Computed values

We ran PBEsol on Fe4Co4PtNi [Amm2, #38] (under 10 GPa pressure) and found that its net spin moment is 1.6 μ_B/atom.